DFT results

ordered Mg0.75Cd0.125Zn0.125S [P4/mmm] | DFT (r2SCAN) | calculated largest gap near EF: 0.757 eV | calculated occupied-unoccupied gap: 0.757 eV
Co12MoNbTa2 [C2], neutral point defect V_Ta, 32-atom cell | DFT (PBEsol) | DOS near EF (about ±0.4 eV): 1.175 states/eV per atom | spin polarization near EF: -28.14 % | net spin magnetic moment per cell: 15.77 Bohr magnetons | largest local spin magnetic moment μ_spin: 1.198 Bohr magnetons
InSr4Zn [P4/mmm] | HSEsol | DOS near EF (about ±0.4 eV): 0.666 states/eV per atom
Hg2Te3Zn [I-4m2], (100) facet, 4.5 Å film | hybrid DFT (HSE06) | EA: 3.38 eV
S7Se3Sn4Zr [P3m1] | OFR2 | calculated largest gap near EF: 0.720 eV | calculated occupied-unoccupied gap: 0.720 eV
I5KSn2 [Fmmm], point defect Ag_Sn, 1 in 8 | DFT (PBEsol) | substitution energy E_sub: 1.69 eV
BMg2Pd2Pt4 [I4/mmm] | PET-OMAD-S (machine-learned potential) | compression modulus: 170 GPa
Pt4Ni4Ga, (100) film, about 8 Å thick (on the ordered crystal's own axes), with Fe for the outermost Ni | hybrid DFT (HSE06) | DOS near EF (about ±0.2 eV): 0.343 states/eV per atom | spin polarization near EF: 3.81 % | largest local spin magnetic moment μ_spin: 3.488 Bohr magnetons
SSc [P63/mmc], (11-20) facet, 5.4 Å film | BEEF-vdW | WF: 3.23 eV
Al2La2Pd [C2/m], (001) facet, 9.2 Å film | DFT (r2SCAN) (remark: doubtful: the cells may differ in a second way, such as a distortion that only some of them made, so their differences needn't come from the stated change) | WF: 2.90 eV
FeMnNi3Pd3 [P4mm] | DFT (r2SCAN) | DOS near EF (about ±0.4 eV): 0.559 states/eV per atom | spin polarization near EF: -47.34 % | largest local spin magnetic moment μ_spin: 4.060 Bohr magnetons
O9RhSr3Ti2 [P-3m1], point defect Bi_Ti, 1 in 6 | DFT (PBEsol) | DOS near EF (about ±0.4 eV): 0.274 states/eV per atom | spin polarization near EF: -25.71 % | net spin magnetic moment per cell: 1.965 Bohr magnetons | largest local spin magnetic moment μ_spin: 0.344 Bohr magnetons
CNiO5 [P1], atomically thin sheet, 2 layers | rVV10 (remark: doubtful: the run may have ended in a false, metastable or unconverged electronic or spin state) | EA: 6.27 eV
CaCu2P2 [P4/nmm], (100) surface, 4.0 Å film | DFT (r2SCAN) | mean NN distance: 2.408 Å | film thickness measured between the outermost atomic centers: 2.660 Å | minimum interatomic distance: 2.261 Å
NiPdSn4 [P21/c], (010) facet, 13.9 Å film | DFT (r2SCAN) (remark: doubtful) | DOS near EF (about ±0.2 eV): 0.343 states/eV per atom
TiV [P4/nmm], (001) facet, 12.9 Å film | HISS | calculated bandgap energy: 0.00 eV
Ge2Ir2TaV [Pm], neutral point defect Ir_Ta (site 2 of 4), 48-atom cell, from the pure elements | hybrid DFT (HSE06) | formation energy: 3.07 eV
Mg2Pd3Sn [P-3m1], (10-10) facet, 3.9 Å film | hybrid DFT (HSE06) (remark: doubtful) | DOS near EF (about ±0.2 eV): 0.266 states/eV per atom
Cu2GePd6 [C2/m] | optB86b-vdW (remark: doubtful: it includes the strain energy of another functional's geometry) | ΔHf: -0.23 eV/atom
GaN [P42/mnm] | GW (G0W0@r2SCAN) | calculated largest gap near EF: 3.247 eV | calculated occupied-unoccupied gap: 3.247 eV [measured: GaN (P63mc): band gap 3.3 eV (298 K)]
Hf2Ta3V2C7 [R3m] | PET-OMat-S (machine-learned potential) | compression modulus: 273 GPa
InLaNi [P31m], point defect Mg_In, 1 in 9 | hybrid DFT (HSE06) | DOS near EF (about ±0.4 eV): 0.558 states/eV per atom
Sb4Sc5Se [Immm], (100) facet, 8.1 Å film | DFT (r2SCAN) | calculated bandgap energy: 0.00 eV
ordered Ga0.25Al0.75As0.625Sb0.375 [Cm], neutral point defect V_Ga (next to 2 As and 2 Sb), 32-atom cell, from the pure elements | hybrid DFT (HSE06) (remark: doubtful: it includes the strain energy of another functional's geometry) | formation energy: 3.41 eV